Crystal & Functional & Ea relative to separately adsorbed reactants [eV] \\
\hline
*CH3CHC(O)CHCHCHCH + *O → *CH3CHC(O)CHCHCHC + *OH on Ir(111) & RPBE//rev-vdW-DF2 & 1.45 \\